First-principles data

formula & space group & case & theory & remark & surface energy [J/m2] \\
\hline
Fe3Pt2Ni & C2/m & (010) surface, 7.9 Å film & r²SCAN+rVV10 & doubtful: it includes the strain energy of another functional's geometry & 2.5 \\